Computed values

adsorbate-free Ir (111) facet, surface Ir atom (bonded to 9 Ir, and to O of the adsorbate; 0.1 Å above the adsorbate-free surface's top heavy atom) beside intact adsorbed HCOOH, adsorbed at a surface density of 0.98 × 10¹⁴ per cm² / r2SCAN on r2SCAN+rVV10 geometries / Bader atomic charge q(Ir) in the electronic ground state: 0.14 e / net Bader charge of the core-ionized iridium atom, core-hole charge included: -0.02 e
Pca2₁ ZrO2 with Ga on 6.25% and Nb on 6.25% of the cation sites, fully relaxed, one Zr28Ga2Nb2O64 special quasirandom structure (SQS), single-domain, x_1 along the long axis and x_3 along P, with P referenced to fluorite / r2SCAN meta-GGA (remark: not checked against measurements) / C44: 77 GPa / C55: 66 GPa / C66: 103 GPa
4H-silicon carbide [P63mc, no. 186], N_i / r2SCAN with HSE06 band edges (remark: a lower state may be missing; a charge may not be stable) / most positive stable charge: 2 e
amorphous In-Zn oxide (In:Zn = 1:5), Zn atom (bonded to 4 O; 3.08 Å from the defect) at an O vacancy (charge 0; the missing O was bonded to 1 In and 3 Zn; nearest metals Zn at 1.6 Å, Zn at 1.7 Å, In at 2.2 Å, Zn at 2.6 Å and Zn at 3.1 Å) / HSE06 on r2SCAN geometries (remark: such values missed their lab check; a learned potential made the glass) / QCC C_Q for Zn-67: 19.4 MHz
clean amorphous HfO2 surface, etch step (*F)3(*O)2(*OH)HfF → the surface without it + HfF4(g) (HfF4 leaving; once the site has reacted with 4 HF), lateral cell area of 1.19 nm² / HSE06-D3(BJ)//r2SCAN+rVV10 (remark: not checked against measurements; one patch of a glass that a learned potential made) / energy change of reaction through to fully separated products: 3.71 eV
Si(001)-(2×1), bare except at the reaction site, reaction SH* → S* + H* (decomposition of an adsorbed fragment; the group's H moves to a surface Si atom that is two bonds from its site, and its S atom bonds to a surface Si atom that is two bonds from its site) at the two atoms of one dimer (Si-SH and Si-H), 2.36 nm² slab cell / HSE06-D3(BJ)//r2SCAN+rVV10 (remark: not checked against measurements; its electronic state is in doubt) / reaction energy: -0.26 eV / reaction energy for forming the product at the most favorable site found: -0.47 eV
copper dialuminide (CuAl2) [I4/mcm, no. 140], Cl_i, preferred site, Cl with 4 Al nearest neighbors, HCl as Cl source and H2 as by-product / r2SCAN meta-GGA (remark: not checked against measurements) / heat of solution without zero-point correction: 2.17 eV / E_sol (with ZPE): 2.17 eV
wurtzite Al0.67Sc0.33N with B on 8.33% of the cation sites, (0001) film at -3% biaxial strain, one quasi-random Al28Sc16B4N48 cell, lowest unconstrained path found for polarization reversal in 48 formula units / HSE06 on r2SCAN+rVV10 geometries / calculated band gap (at the transition state): 3.88 eV
borosilicate glass with four B to 15 Si (modelled as Si30B8O72), reaction Si-O + HF → Si-F + H-O of one molecule with one Si-O bond, at one 1.63 Å bond picked for a low transition state, with the attacked Si bonded to 4 O, and the leaving O to 2 Si at an angle of 133° to the bond, before the molecule comes / r2SCAN+rVV10 (remark: the glass is a bond-switching model) / Bader charge on the attacked Si atom: 3.27 e / QTAIM charge of the leaving O atom: -1.62 e
gaseous OSiMe3⁺, singlet, rearranged, cation of: trimethylsiloxyl radical / ωB97X-D3(BJ) / Hirshfeld atomic charge of Si: 0.74 e / Hirshfeld atomic charge of O: -0.22 e
amorphous In-Ga-Zn-O (In:Ga:Zn = 2:3:1), O atom (bonded to 1 In and 2 Ga at 1.84 to 2.18 Å) (the lower in coupling of 2 such), pristine, quenched model 2 / HSE06 on r2SCAN geometries (remark: such values missed their lab check; a learned potential made the glass) / ¹⁷O quadrupolar coupling constant C_Q: 5.28 MHz
aqueous-phase [NbF6]−, singlet with an octahedral ligand arrangement / ωB97M-V/SMD//B3LYP-D4 with no outer waters / WBI(Nb–F): 0.71
Y-substituted m-phase HfO2 (P21/c) with an Y cation fraction of 6.25% and a compensating O-vacancy fraction of 1.56%, Hf30Y2O63 SQS supercell, one configuration, matched to the polar phase's (001) plane at +2% biaxial strain, own lowest-energy orientation / DFT (PBEsol) (remark: not checked against measurements) / smallest of the three pseudocubic lattice parameters: 5.134 Å / bpc (apc ≤ bpc ≤ cpc): 5.136 Å / largest pseudocubic lattice parameter: 5.346 Å
Pt5/Ag(111), energetically best arrangement flat on the substrate / r2SCAN+rVV10 / closest Pt···Pt contact within the cluster: 2.52 Å / closest contact with a surface Ag atom: 2.62 Å / net Bader charge of the cluster: -1.07 e / net spin magnetisation of the cluster by Hirshfeld partitioning: 0.0 μB / cluster adhesion energy referenced to the unrelaxed gas-phase cluster in its supported shape (positive means bound): 9.75 eV
amorphous InGaZnO4 (cooled at 270 K/ps), O atom (bonded to 1 In and 2 Ga at 1.80 to 2.16 Å), defect-free, quenched sample 5 / LAK on r2SCAN geometries (remark: such values missed their lab check; a learned potential made the glass) / ¹⁷O quadrupolar coupling constant C_Q: 4.26 MHz
isolated neutral Ga–Te diatomic system, lowest electronic state identified / scalar-relativistic r2SCAN / E(HOMO) at a distance of 0.8 Å: -2.03 eV / E(HOMO) at a distance of 0.9 Å: -2.25 eV / E(HOMO) at a distance of 1 Å: -2.66 eV / E(HOMO) at a distance of 1.1 Å: -3.14 eV / E(HOMO) at a distance of 1.2 Å: -3.61 eV / E(HOMO) at a distance of 1.3 Å: -4.05 eV
clean AlN (11-20) facet, reaction H2O(g) → OH* + H* (dissociative adsorption; OH goes to the Al atom and H to the N atom) at two bonded surface atoms (bare Al and bare N), 1.07 nm² slab cell / HSE06-D3(BJ)//r2SCAN+rVV10 (remark: not checked against measurements) / E_ads of the unreacted molecule (negative = bound): -1.92 eV / E_rxn at the most stable site found (product vs. separated reactants): -2.18 eV
the aqueous cleavage of the Ge-O bond of GeH2(GeH3)-OH (a cluster model of germanium) by HCl, 3 further explicit waters, etchant at 1 mol/L, its parts already together, associative path / r2SCAN-D4/SMD//B3LYP-D4 (remark: this method missed its lab check; no saddle was found, so a constrained structure stands in for it; in ωB97M-V/SMD it lies below a neighboring minimum, so is no barrier from that side) / ΔG(isolated reactants → transition state 2) for cleavage of the Ge–O bond at 25 °C: 5.3 kJ/mol
the gas-phase reaction Ti(OtBu)4 + H2O → Ti(OH)(OtBu)3 + tBuOH / ωB97M(2)//PBE0-D3(BJ) (remark: not checked against measurements; the barrier from the reactants' complex may be much higher) / enthalpy of activation at 298 K (one step, relative to separated reactants): 23.1 kJ/mol
amorphous In-Ga-Zn-O (In:Ga:Zn = 3:1:1), O atom (bonded to 2 In, 1 Ga and 1 Zn at 1.88 to 2.37 Å), pristine, quenched model 3 / r2SCAN meta-GGA (remark: such values missed their lab check; a learned potential made the glass) / ¹⁷O quadrupolar coupling constant C_Q: -1.98 MHz / asymmetry parameter of the nuclear quadrupole interaction: 0.71
interstitial Cu in phosphosilicate glass, one P to every eight Si, EF at midgap / r2SCAN+rVV10 on r2SCAN geometries (remark: not checked against measurements; the glass is a bond-switching model) / stable charge state q: 1 e
reaction Al(C2H5)(Cp)* → Al(Cp)* + C2H5* on Al/Co-terminated CoAl(110) / harmonic transition-state theory on optB88-vdW//rev-vdW-DF2 (remark: the same calculation in rev-vdW-DF2 missed its lab check on barriers) / log10 of the forward rate coefficient in s⁻¹ at 200 °C: 0.2 / log10 of the forward rate coefficient in s⁻¹ at 300 °C: 2.2 / log10 of the forward rate coefficient in s⁻¹ at 400 °C: 3.6 / log10 of the reverse rate constant in s⁻¹ at 300 °C, per site at unit coverages: 3.7
bare (0001) face of ruthenium, reaction HfCp(NMe2)3 → Hf(C5H5)(NMe2)2* + NMe2* (HfCp(NMe2)3 = (cyclopentadienyl)tris(dimethylamido)hafnium) at a full inhibitor layer of ethanethiol (bound by EtSH → C2H5S* + ½ H2; 6.3 per nm²), cell footprint 1.57 nm², gas pressure set to 10 Pa / transition-state theory on rev-vdW-DF2//r2SCAN+rVV10 (remark: not checked against measurements; from a constrained structure, not a true saddle; the final products' energy is unknown; with estimated vibrations) / log₁₀ of the net reaction rate per surface site (s⁻¹) at 150 °C, side reactions ignored: -72.0 / log₁₀ of the net reaction rate per surface site (s⁻¹) at 250 °C, side reactions ignored: -59.6 / log₁₀ of the net reaction rate per surface site (s⁻¹) at 350 °C, side reactions ignored: -51.1
outward diffusion of B at the Ru/Si-terminated CsCl-type RuSi(110) surface, 1.4 B/nm², most stable site at 2.15–4.3 Å depth → most stable site at depth ≤ 2.15 Å / RPBE + harmonic transition-state theory on rescaled rev-vdW-DF2 geometries and vibrations (remark: not checked against measurements) / log₁₀(k/s⁻¹) at 200 °C: -10.3 / log₁₀(k/s⁻¹) at 300 °C: -6.2 / log₁₀(k/s⁻¹) at 400 °C: -3.3
tantalum nitride (TaN) [P-6m2, no. 187], free-standing [2-1-10] NW (diameter 1.14 nm), 28 atoms per unit cell, composition Ta14N14, T = 300 K, transport along the wire axis / RPBE on rescaled r2SCAN geometries (remark: not checked against measurements) / Sharvin conductance: 5.79 G₀ / area-specific ballistic conductance G_bal/A: 0.429 ×10¹⁵ S/m² / ballistic conductance per unit area relative to bulk: 10.4 / conductivity relative to bulk at the same constant relaxation time: 10.4 / majority-spin fraction of the ballistic conductance: 51 %
gaseous SiMe(NCO), name: (isocyanato)(methyl)silicon / r2SCAN-D4//ωB97X-D3(BJ) (remark: not checked against measurements) / IE_v: 8.42 eV / adiabatic ionization energy (AIE): 8.04 eV / vertical first electron affinity: 0.86 eV / adiabatic EA: 1.04 eV / vertical detachment energy (VDE) of the anion: 1.22 eV
amorphous In-Ga-Zn-O (In:Ga:Zn = 2:1:2), 14 non-hydroxyl O atoms (those within 4 Å of the defect) at interstitial H (charge +1; as a hydroxyl; nearest metals Ga at 2.4 Å, In at 2.4 Å, In at 2.7 Å, Zn at 2.8 Å and Zn at 3.0 Å) / r2SCAN meta-GGA (remark: not checked against measurements; a learned potential made the glass; without the cell's charged background, about 0.2 eV higher per unit of positive charge) / average initial-state O 1s BE shift vs. the same atoms in the defect-free cell: 0.14 eV
cleavage of the MgH–Cl bond in gas-phase MgHCl / B2GP-PLYP-D3(BJ)//ωB97X-D3(BJ) (remark: not checked against measurements) / D_0: 4.83 eV
sinoite (disilicon dinitride oxide), C_N–V_O complex, charge +2, spin 1/2, about C1 symmetry, nucleus: Si with 1 O at 1.62 Å, 2 N at 1.72 Å and 1 C at 1.81 Å, 1.81 Å from the atom with the most spin / r2SCAN on HSE06 geometries (remark: the isotropic part lacks core polarization) / ²⁹Si isotropic hf coupling (Axx + Ayy + Azz)/3: 36.6 MHz / axial component b of the ²⁹Si hyperfine tensor (A∥ = a + 2b): -0.97 MHz
atomic Cl adsorbed on Si-terminated C54-TiSi2(111) precovered with 17.6 Ti per nm², simulation cell of 1.36 nm² in the surface plane / rev-vdW-DF2 (remark: this method missed its lab check on clean surfaces; the program warned about an electronic state) / adsorption energy (negative values indicate binding): -5.08 eV / change in adsorption energy relative to the clean surface (positive = weaker binding): -1.78 eV
interstitial H in amorphous In-Ga-Zn oxide (In:Ga:Zn = 1:3:2), 168-atom sample no. 5, Fermi level at the conduction band minimum, against ½H2 / HISS (remark: a learned potential made the glass; not checked against measurements) / defect formation energy at the lowest-energy site, q = +1: -0.45 eV / formation energy E_f at the most favorable site for charge -1, with the -1 state restricted to the hydride: 0.26 eV
SiO2 on 4H-SiC(0001) and (000-1), Si atom (bonded to 4 O at 1.57 to 1.76 Å; 2.6 Å from the defect's centre; 5.4 Å into the amorphous SiO2 from the interface at the C face (000-1) of 4H-SiC) at an O vacancy (charge +2; 3.8 Å into the amorphous SiO2 from the interface at the C face (000-1) of 4H-SiC) in a stack / PBEsol ΔSCF on HSE06 geometries (remark: atoms' shifts narrowly missed their lab check; one small model of the interface; atoms move off their sites; the frozen core made Si's shifts 12% too large in test molecules) / change in the same atom's Si 2p binding energy on introducing the defect: 1.82 eV / ΔEB^initial(Si 2p) vs. the same atom without the defect: 1.76 eV / final-state relaxation contribution to the Si 2p BE shift vs. the same atom with no defect: 0.06 eV